Calculated properties

orthorhombic Ga6InCa (Pmm2, orthorhombic)
functional: r2SCAN
reflectance (λ = 450 nm): 74 %
reflectance (λ = 550 nm): 76 %
reflectance (λ = 633 nm): 75 %
reflectance (λ = 650 nm): 75 %

Rh2Zn2B (P4/mbm)
functional: r2SCAN
reflectance (λ = 450 nm): 51 %
reflectance (λ = 550 nm): 63 %
reflectance (λ = 633 nm): 59 %
reflectance (λ = 650 nm): 58 %